Simulation summary

PBE0-D3(BJ) on r2SCAN+rVV10 geometries predicts that the reaction Si-C + H2 → Si-H + H-C of one molecule with one Si-C bond in hydrogenated amorphous silicon carbonitride (a-SiCN:H, 39 at.% H, Si36N22C28H54 cell) (single typical site, bond length 1.92 Å, target Si coordination: 2 N and 2 C, leaving C coordination: 4 Si, angles to the bond at C: 98°, 106°, 108°) (remark: the glass is a bond-switching model) has a theoretical gap of the cell at Γ (before the molecule comes) of 5.46 eV, a theoretical gap of the cell at Γ (with the molecule beside it, before it reacts) of 5.51 eV, a theoretical gap of the cell at Γ (at the transition state) of 5.03 eV and a theoretical gap of the cell at Γ (in the product) of 5.50 eV.
HSE06 gives ZrO2 in the polar orthorhombic Pca2_1 structure with La replacing 12.5% and Ti replacing 6.25% of the cations, charge-balanced by vacancies on 3.12% of the O sites (fully relaxed, one Zr26La4Ti2O62 special quasirandom structure (SQS), single-domain, x_1 along the long axis and x_3 along P, with P referenced to fluorite) (remark: not checked against measurements; the polar phase is strongly distorted) a piezoelectric constant e31 of 0.75 C/m², a piezoelectric constant e32 of -0.53 C/m², a piezoelectric constant e15 of 0.36 C/m² and a piezoelectric constant e24 of 1.75 C/m².
r2SCAN+rVV10 predicts that P42/nmc-phase ZrO2 with 12.5% Al and 6.25% Si cation substitution, compensated by vacancies on 3.12% of the O sites (zero pressure, one Zr26Al4Si2O62 SQS) (remark: this method missed its lab check) has a mean static permittivity (at fixed strain) of 31.2, a lowest principal static permittivity (at fixed strain) of 20.0, a middle principal static permittivity (at fixed strain) of 34.5 and a highest principal static permittivity (at fixed strain) of 39.1.
detailed balance with unit sticking on optB88-vdW//rev-vdW-DF2 gives AlH2Cl on Al/Rh-terminated RhAl(110) (remark: the same calculation in rev-vdW-DF2 missed its lab check on binding energies) a log10 of the desorption rate constant in s⁻¹ (200 °C) of -14.8, a log10 of the desorption rate constant in s⁻¹ (300 °C) of -9.5 and a log10 of the desorption rate constant in s⁻¹ (400 °C) of -5.8.
HSE06 on r2SCAN geometries gives 4H-SiC (P63mc) with Sb on 2.78% of the Si sites (1.3×10²¹ cm⁻³) (periodic array of neutral dopants, site beside 4 C (quasi-cubic), at the undoped r2SCAN lattice, site symmetry 3m, no spin-orbit coupling) (remark: this method missed its lab check; another form is close in energy, and other methods may prefer it) an optical effective mass (undoped host with as many electrons in rigid bands) of 0.433 m_e and a unscreened plasma energy (undoped host with as many electrons in rigid bands) of 2.07 eV.
ωB97X-D3(BJ) gives the post-reaction complex for the gas-phase ligand metathesis ZnCl2 + Al(CH3)3 → Zn(CH3)Cl + Al(CH3)2Cl (spin multiplicity 1) a Zn-Cl distance (bond that the reaction breaks) of 2.32 Å, a Zn-Cl Mayer bond order (bond that the reaction breaks) of 0.56, a Al-C distance (bond that the reaction breaks) of 5.15 Å, a Al-C Mayer bond order (bond that the reaction breaks) of 0.00, a Zn-C distance (bond that the reaction forms) of 1.95 Å and a Zn-C Mayer bond order (bond that the reaction forms) of 1.10.
HSE06 ΔSCF on r2SCAN+rVV10 geometries gives a surface O atom (bonded to H and Si, and to Hf of the adsorbate; donating an H bond to O; 1.2 Å below the adsorbate-free surface's top heavy atom; one of 2 alike) beside intact adsorbed HfBr4 on amorphous SiO2 with 4.1 OH per nm² (coverage 0.69 per nm²) (remark: its lab check passed, but had no case like this; one small patch, and a learned potential made the glass; the surface is metastable, as it has a lower form) a core-level O 1s binding energy (from the vacuum level of the adsorbate-free surface, calibrated to one measured line) of 539.12 eV and a core-level O 1s binding-energy shift (relative to the substrate's own line) of 0.95 eV.
transition-state theory on HSE06-D3(BJ)//r2SCAN+rVV10 gives Mo(CO)6 adsorbed on Si(100)-(2×1) surface with one OH and one H per dimer and all OH groups aligned on one side of the row (at a gas pressure of 10 Pa, in a 1.18 nm² simulation cell) (remark: not checked against measurements) a log10 of the equilibrium fractional coverage by the intact molecule, ignoring reactions (250 °C) of -8.4.
r2SCAN+rVV10 predicts that layered hexagonal (held flat) Al0.67Sc0.33N with Ga on 8.33% of the cation sites (clamped to the wurtzite phase's (0001) plane at -3% biaxial strain, one quasi-random Al28Sc16Ga4N48 cell) (remark: not checked against measurements) has a lattice constant a of 3.168 Å and a lattice constant c of 4.722 Å.
ωB97M-V//r2SCAN+rVV10 gives trisilylamine adsorbed on fluorinated monoclinic ZrO2(-111), with 18.0 F per nm² (molecularly adsorbed at 0.75 per nm²) (remark: not checked against measurements; the surface is metastable, as it has a lower form; a bond of the surface opens) an adsorption energy (negative if bound) of -0.69 eV.
r²SCAN predicts that an H atom (of a hydroxyl; nearest O at 0.988 and 1.73 Å; its O has Zn at 1.97 Å (which has 4 O), In at 2.20 Å (6 O)) at interstitial H (charge +1; as a hydroxyl; nearest metals Zn at 2.4 Å, In at 2.6 Å, Ga at 2.7 Å, In at 3.1 Å and In at 3.1 Å) in a-InGaZnO (In:Ga:Zn = 3:1:1) (remark: such values missed their lab check, which had only other elements; a learned potential made the glass) has a quadrupole coupling C_Q of ²H of 0.223 MHz and a field-gradient asymmetry η of 0.03.
PBEsol + Landauer transport predicts that P substituting for Ru at the Σ5 (310)[001] symmetric tilt grain boundary in CsCl-type RuAl (1.18 solute atoms per nm²) (remark: the same calculation in r2SCAN missed its lab check on pure metals' clean boundaries; may not be converged) has a specific resistance added to the clean boundary's of -0.040 fΩ m², a specific resistance of 2.21 fΩ m², a mean electron reflection probability of 74.3 % and a Landauer conductance per area of 0.3367 ×10¹⁵ S/m².
optB88-vdW//rev-vdW-DF2 gives the reaction Mo(N(CH3)2)4* + H* → Mo(N(CH3)2)3* + HN(CH3)2* on Si-terminated tetragonal MoSi2(112) (remark: this method puts whole depositions too far uphill) a reaction energy (each species adsorbed separately) of -3.23 eV.
r²SCAN predicts that a H–vacancy defect pair (H_i–V_C) in diamond (C) (charge -1, C3v symmetry, local vibrational mode: the highest of 2, mainly a stretch of C-H) has a harmonic wavenumber of 3072 cm-1, a harmonic wavenumber (D in place of the defect's H) of 2259 cm-1 and a harmonic wavenumber (¹³C in place of ¹²C at a C 1.07 Å from the defect's H) of 3063 cm-1.
r2SCAN ΔSCF on r2SCAN+rVV10 geometries predicts that a C atom (in C3H5O2; bonded to 2 H and 2 C) of reacted EtCOOH (split into C3H5O2 (on Ti) and H (on Ti)) on bare TiN (100) substrate (adsorption density 0.86 nm⁻²) (remark: its lab check passed, but had no case like this; other products may be lower; the hole is probably overscreened in this small cell; a charge-transfer final state, so the main line may lie higher) has a core-level C 1s binding energy (from the Fermi level, calibrated to one measured line) of 286.26 eV.
transition-state theory with Eckart tunneling on r2SCAN-D4//ωB97X-D3(BJ) predicts that the gas-phase protolysis Ru(CH3)Cp(CO)2 + CH3OH → Ru(CH3O)Cp(CO)2 + CH4 (remark: the same calculation in ωB97M-V missed its lab check on rates) has a log10 of the rate constant in cm³ molecule⁻¹ s⁻¹ (100 °C, high-pressure limit) of -38.9, a log10 of the rate constant in cm³ molecule⁻¹ s⁻¹ (200 °C, high-pressure limit) of -33.7, a log10 of the rate constant in cm³ molecule⁻¹ s⁻¹ (300 °C, high-pressure limit) of -30.3 and a log10 of the rate constant in cm³ molecule⁻¹ s⁻¹ (400 °C, high-pressure limit) of -27.9.
transition-state theory on ωB97M(2)//PBE0-D3(BJ) with Lindemann falloff predicts that the gas-phase reaction CH2C(OH)CHCO → CH2CCCO + H2O (remark: the same calculation in ωB97M-V missed its lab check on main-group rates) has a log10 of the rate constant in s⁻¹ (300 °C, in 100 Pa of N2) of -11.2.
r2SCAN+rVV10 gives adsorption system of SiI4 on hydroxylated HfO2(-111) (monoclinic phase), 2.3 terminal and 2.3 bridging OH nm^-2 (molecularly adsorbed at 0.76 per nm²) (remark: partly dissociated, with a bond stretched by over 18%; at best metastable, as a reacted form is lower in r2SCAN+rVV10) a deformation energy of the surface of 1.52 eV, a deformation energy of the adsorbate of 2.21 eV, an interaction energy of the deformed adsorbate and surface of -5.08 eV, a nonlocal dispersion term of the adsorption energy of -0.66 eV, a zero-point energy change on adsorption of 0.02 eV and a highest harmonic wavenumber of the adsorbate of 726 cm-1.
HISS gives V_O with NH added, near the amorphous SiO2/amorphous InGaZnO4 interface (1.3 Å deep in a-InGaZnO4, measured from interface 1) (remark: one site in one model; a lower structure may be missing; not checked against measurements) a passivation reaction energy (negative if exothermic) exchanging atoms with N2 molecules and H2 molecules (Fermi level at mid-gap of amorphous InGaZnO4) of 1.34 eV and a passivation reaction energy (negative if exothermic) from NH3, releasing H2 (Fermi level at mid-gap of amorphous InGaZnO4) of 2.56 eV.
rev-vdW-DF2 gives CHC on the (0001) surface of ruthenium a net Bader charge on the adsorbate of -0.78 e, a work function change on adsorption (one adsorbate per 1.02 nm²) of -0.19 eV and a highest harmonic wavenumber of the adsorbate of 3048 cm-1.
HISS gives fluorine substituting for oxygen in amorphous indium gallium zinc oxide (In:Ga:Zn = 1:4:1) (O site, first coordination shell in the undefected structure: 2 Ga (1.82, 1.83 Å) + 1 Zn (2.02 Å)) (remark: a learned potential made the glass; not checked against measurements; one site in one model) a reaction energy of filling the O vacancy (negative if favourable) (from ½F2, charge 0 when empty and +1 when filled, Fermi level at the conduction band minimum) of -3.72 eV and a reaction energy of filling the O vacancy (negative if favourable) (from ½F2, charge +2 when empty and +1 when filled, Fermi level at the conduction band minimum) of -5.75 eV.
r2SCAN+rVV10 gives a C atom (in C2H5O; bonded to 3 H and C) of reacted Si(OEt)4 (split into C6H15O3Si (on Mo and O) and C2H5O (on Mo)) on 0.5 ML O(3-fold hollow)/Mo(110)-(2×1) (adsorption density 0.89 nm⁻²) (remark: other products may be lower) a bond length C-H of 1.09 Å, a bond length C-C of 1.51 Å and a height above the adsorbate-free surface's top heavy atom of 2.3 Å.
r²SCAN predicts that interstitial Ti in alpha-Ga2O3 (R-3c) has a distance from the Ti atom to its nearest neighbour, O (charge +3) of 2.01 Å and a distance from the Ti atom to its nearest neighbour, O (charge +2) of 2.01 Å.
rev-vdW-DF2 predicts that CH4 adsorbed on the CH3-precovered (8.5 nm⁻²), Al/Ni-terminated NiAl(110) surface (periodic surface cell of 0.94 square nanometres) has a C-H bond length within the adsorbate of 1.10 Å.